Calculated properties

When P substituting for As in Sc8CAs3S3 [R-3m] (1 in 6) is calculated with r2SCAN meta-GGA, the substitution energy E_sub is -0.38 eV.